monoclinic RbCuU₂V₂O₁₂ [P2₁/c, No. 14] was studied in r2SCAN, where its D_calc equals 4.54 g/cm³ and its atomisation energy per atom equals 5.97 eV per atom.
tetragonal Ca₁₅CuO₁₆ [I4̄m2, No. 119] was studied in r2SCAN0, where its D_calc equals 3.68 g/cm³ and its E_hull (compound itself excluded from the hull) equals 493 meV atom⁻¹.
tetragonal K₂SbH [I4mm, No. 107] was studied in r2SCAN+rVV10, where its D_calc equals 2.32 g/cm³, its E_hull (compound itself excluded from the hull) equals 13 meV atom⁻¹ and its atomisation energy per atom equals 2.17 eV per atom.
trigonal CoNiPt₄ [P3m1, No. 156] was studied in r2SCAN, where its D_calc equals 17.64 g/cm³, its E_hull (compound itself excluded from the hull) equals 55 meV atom⁻¹, its atomisation energy per atom equals 5.44 eV per atom and its total DOS at the Fermi energy equals 0.79 per eV per atom.
trigonal Ba₃Ni₁₇Ga₁₀ [P3̄m1, No. 164] was studied in r2SCAN, where its D_calc equals 7.68 g/cm³, its E_hull (compound itself excluded from the hull) equals 44 meV atom⁻¹, its atomisation energy per atom equals 4.09 eV per atom and its total DOS at the Fermi energy equals 0.60 per eV per atom.
Within r2SCAN, tetragonal Zr₃Sn [I4/mmm, No. 139] is found to have a D_calc of 7.21 g/cm³, an atomisation energy per atom of 5.45 eV per atom and a total DOS at the Fermi energy of 0.84 per eV per atom.
triclinic NaGdCd₁₀O₈S₄ [P1, No. 1] was studied in r2SCAN, where its D_calc equals 5.68 g/cm³, its E_hull (compound itself excluded from the hull) equals 147 meV atom⁻¹ and its atomisation energy per atom equals 3.34 eV per atom.
Within r2SCAN, tetragonal RbTaCO [P4/nmm, No. 129] is found to have a D_calc of 6.95 g/cm³, an E_hull (compound itself excluded from the hull) of 86 meV atom⁻¹, an atomisation energy per atom of 6.17 eV per atom and a total DOS at the Fermi energy of 0.09 per eV per atom.
Within r2SCAN, orthorhombic NaCd₂AlO₄ [Pmn2₁, No. 31] is found to have a D_calc of 4.96 g/cm³, an E_hull (compound itself excluded from the hull) of 51 meV atom⁻¹ and an atomisation energy per atom of 4.25 eV per atom.
Within r2SCANh, tetragonal Cu₁₆In₈Al₇TcS₃₂ [P4̄, No. 81] is found to have a D_calc of 4.26 g/cm³.
Within r2SCAN, tetragonal NaV₁₁S₂ [P4/mmm, No. 123] is found to have a D_calc of 5.49 g/cm³, an E_hull (compound itself excluded from the hull) of 78 meV atom⁻¹, an atomisation energy per atom of 4.51 eV per atom and a total DOS at the Fermi energy of 0.95 per eV per atom.
Within r2SCAN+rVV10, monoclinic Mg₂ZnS₃ [Cc, No. 9] is found to have a D_calc of 2.72 g/cm³, an E_hull (compound itself excluded from the hull) of 48 meV atom⁻¹ and an atomisation energy per atom of 3.82 eV per atom.